Calculated properties

InGaZnO4 (indium gallium zinc oxide) in P2/m, In vacancy paired with N substituting for O, Ga and Zn ordered in rows, charge 0, spin 1, on the In site with 6 O at a mean 2.19 Å and the O site with 1 Ga and 3 In at a mean 2.15 Å, about C1 symmetry, nucleus: O with 2 Ga at 1.87 to 2.19 Å and 2 Zn at 1.95 to 1.97 Å, 3.06 Å from the atom with the most spin by HSE06 -> ¹⁷O Fermi contact term -5.75 MHz, anisotropic ¹⁷O hyperfine coupling constant b (A∥ = a + 2b) -1.74 MHz, spin density integrated over the atom's Voronoi cell 0.020 electrons, s-orbital spin population in the atom's PAW sphere 0.001 electrons, site-projected net spin of p character (PAW sphere) 0.016 electrons